Calculated properties

compound & space group & system & method & remark & result \\
\hline
amorphous SiO2 with 4.1 OH per nm² & - & band of the bend of OH bonded to Si (mixed with the Si-O stretch of OH bonded to Si; motion of the slab's own bonds; the lower in wavenumber of 2 such; one mode per cell) at the reacting site before the step O-H* + Si(nPr)Cl3 → O-Si(nPr)Cl2* + HCl, 1.5 nm² cell & rev-vdW-DF2 & such values missed their lab check in r2SCAN+rVV10; one small patch, and a learned potential made the glass; less sure, as it couples to atoms that were held & harm. freq. 817 cm⁻¹ \\
diamond cubic Si & Fd-3m & Sb on Si's site next to interstitial C, charge -1, Cs symmetry, local vibrational mode: the 2nd highest of 3 & r2SCAN & - & harm. freq. 851 cm⁻¹; harmonic wavenumber for a supercell of 64 lattice sites with single-k-point sampling 840 cm⁻¹; harmonic LVM frequency (defect carbon as ¹³C instead of ¹²C) 826 cm⁻¹; harmonic wavenumber for ²⁸Si → ³⁰Si substitution at a site 1.79 Å from the C atom of the defect 847 cm⁻¹ \\
baddeleyite-type hafnium oxide & - & H_{i}–Ti_{Hf} center, charge +1, C1 symmetry, local vibrational mode: the highest of 2, mainly a stretch of O-H & PBEsol at r2SCAN's lattice & - & harm. freq. 3399 cm⁻¹ \\
hydroxylated α-Al2O3(0001), with 15.3 bridging OH per nm² & - & band of the O-H stretch of hydrogen-bonded OH bonded to two Al and Hf (2 modes per cell) at the reacting site before the step O-H* + O-HfCl3* → (O)2HfCl2* + HCl (earlier: HfCl4 binds at O-H and loses Cl as HCl), 1.4 nm² cell & PBEsol & such values missed their lab check in r2SCAN+rVV10 & harmonic vibrational frequency (intensity-weighted average) 3169 cm⁻¹ \\
wurtzite gallium nitride & P63mc & H_{i}–Sn_{Ga} center, charge 0, Cs symmetry, local vibrational mode: the 2nd highest of 3 & RPBE at r2SCAN's lattice & - & harmonic wavenumber for a supercell of 72 lattice sites with single-k-point sampling 1287 cm⁻¹ \\
otherwise H-terminated 4H-SiC(11-20) & - & band of the Si-H stretch of SiH bonded to three C (the lower in wavenumber of 2 such; one mode per cell) at the reacting site before the step SiH4(g) → SiH3* + H* (at two bonded surface atoms (bare Si and bare C)), 1.1 nm² per periodic cell & r2SCAN+rVV10 & - & harm. freq. 2136 cm⁻¹; 0→1 transition wavenumber (Morse oscillator estimate) 2055 cm⁻¹; harmonic frequency with H replaced by D 1536 cm⁻¹ \\
β-silicon nitride & - & C_{Si}–C_{N} center, charge +1, C1 symmetry, local vibrational mode: the 2nd highest of 4, in a phonon gap & HSE06 at r2SCAN's lattice & its lab check passed, but had no case like this; the structure may be metastable in r2SCAN & harmonic wavenumber for a supercell of 84 lattice sites with single-k-point sampling 827 cm⁻¹ \\
gaseous SFBr & - & name: bromofluorosulfur & ωB97X-D3(BJ) & - & harmonic vibrational frequency of mode 1 of 3 (ascending order) 241 cm⁻¹; harmonic vibrational frequency of mode 2 of 3 (ascending order) 468 cm⁻¹; harmonic vibrational frequency of mode 3 of 3 (ascending order) 816 cm⁻¹ \\